Calculated properties

## Ni2Pt2CoFe3 (Pmmm), aluminum substitutional on iron (Al_Fe) (next to 4 Fe, 4 Ni and 4 Pt), 1-in-12 replacement
DFT (PBEsol) results
lattice constant a: 3.632 Å
lattice constant b: 3.702 Å
lattice constant c: 7.202 Å
mean distance from the doped site to its 12 nearest neighbours: 2.611 Å
change in volume per atom: 0.462 %

## Al5GaNi6 (Cmmm), (010) slab, slab thickness = 12.2 Å
DFT (LDA) results
remark: doubtful: it includes the strain energy of another functional's geometry
surface energy: 1.97 J/m2

## Bi2O2Se (I4/mmm), Cd substituting for Bi, 1 in 10
DFT (PBEsol) results
largest spin moment on one atom: 0.174 μB

## AlGa5Mg6 (Immm)
hybrid DFT (HSE06) results
remark: doubtful: it includes the strain energy of another functional's geometry
formation energy: -0.10 eV/atom

## TeP2O6ClF (P3)
HSE06+D3 results
remark: doubtful
electron effective mass: 1.16 m_e

## fluorite-type In2Pt, germanium substitutional on indium (Ge_In), 1-in-16 replacement
hybrid DFT (HSE06) results
substitution energy: 0.55 eV

## ScGe (I41/amd), (001) surface, 10.0 Å film
hybrid DFT (HSE06) results
work function: 2.79 eV

## CdSr2O3 (P-3m1), (10-10) slab, slab thickness = 15.4 Å
hybrid DFT (HSE06) results
remark: doubtful: the cells may differ in a second way, such as a distortion that only some of them made, so their differences needn't come from the stated change
electron affinity: 1.73 eV